Ca3Zn2Ga (space group P4/mmm) by HSE06 → calculated band gap 0.00 eV
CdInPTe (space group R3m) by evGW0@r2SCAN → calculated band gap 0.58 eV
Cl6CsIn2K (space group R3) by HSE06 → calculated band gap 2.79 eV
MgSiZn (space group F-43m) by GGA-PBEsol → calculated band gap 0.00 eV
AlAs2In3Sb2 (space group Cmm2), uniaxial [010] strain of +1%, laterally clamped by CAM-B3LYP → calculated band gap 2.68 eV
Al3Pd2Sc (space group P6/mmm) by r²SCAN → calculated band gap 0.00 eV
GaRuSr2 (space group R3m), +1.5% (0001) biaxial strain, out-of-plane dimension fixed by HSE06 → calculated band gap 0.00 eV
Ge3SSe2Y6 (space group C2/m) by r²SCAN → calculated band gap 0.00 eV
CdPb4STe4 (space group R-3m), biaxially strained by -1.6% in the (0001) plane by GW (G0W0 from r2SCAN) → calculated band gap 0.75 eV
AlAsC2Ta4 (space group P-6m2) by HSE06 → calculated band gap 0.00 eV
KLi2RbS2 (space group P4mm) by DD-r2SCANH → calculated band gap 5.04 eV
Ni6SnTa (space group P4/mmm) by HSE06 → calculated band gap 0.00 eV
Co4MoTa (space group F-43m), at the lattice parameters of HfMoCo4 by r²SCAN → calculated band gap 0.00 eV
Al2B5N6P (space group R3m) by HSE12s (remark: doubtful) → calculated band gap 0.21 eV
AlIn2N4Sc (space group R3m), biaxially strained by +2% in the (0001) plane by GW (G0W0 from PBEsol) → calculated band gap 2.22 eV
Si3SrZn4 (space group P4/mmm) by HSE06 → calculated band gap 0.00 eV
SnZr3 (space group Pm-3m) by LDA → calculated band gap 0.00 eV [expt.: SnZr3 (A15, Pm-3n): band gap = 0 eV (a metal, no gap)]
C11b molybdenum digermanide, [001]–[100] shear strain: +1.5% by HSE06 → calculated band gap 0.00 eV [expt.: unstrained MoGe2 (phase not stated): band gap = 0 eV (metallic, no gap)]
CdIn2SeTe3 (space group P1) by LDA → calculated band gap 0.64 eV
NiAs-type titanium arsenide by HSE12s → calculated band gap 0.00 eV
NbPt3 (space group Pm-3m), on the lattice of NbIr3 by AM05 → calculated band gap 0.00 eV
In2S3Sb2Se3 (space group R3m), biaxially strained by +1% in the (0001) plane by DSH → calculated band gap 1.26 eV
2H-silicon carbide (space group P6_3mc), ε_[1-100] = +1.2%, uniaxial by r²SCAN → calculated band gap 2.65 eV [expt.: unstrained SiC (2H, P63mc): band gap = 3.3 eV]
B4InN5 (space group I-4m2) by LDA → calculated band gap 1.48 eV
C2F6O3 (space group P-1), external pressure of 1.5 GPa by HSE06+D3(BJ) → calculated band gap 7.80 eV
tetragonal PbTiO3 (space group P4mm), +1% uniaxial strain along [100] by DD-r2SCANH → calculated band gap 3.36 eV
Ca4S7SeSi2 (space group Pm) by r2SCANh → calculated band gap 3.93 eV
Al5PBi2Sb2 (space group R3m), -0.8% biaxial strain in the (0001) plane by GGA-PBEsol → calculated band gap 0.00 eV
Al5CoNbTi (space group P4/mmm) by r2SCAN+rVV10 → calculated band gap 0.00 eV
antiperovskite Mg3NAs (space group Pm-3m) by vdW-DF → calculated band gap 1.21 eV
La3OSn (space group Pm-3m), biaxially strained by -0.8% in the (001) plane by HSE06 → calculated band gap 0.00 eV
CaTiO3 (calcium titanate) (space group R-3) by evGW0@PBEsol → calculated band gap 6.32 eV [expt.: CaTiO3 (perovskite, Pnma): band gap = 3.56 eV]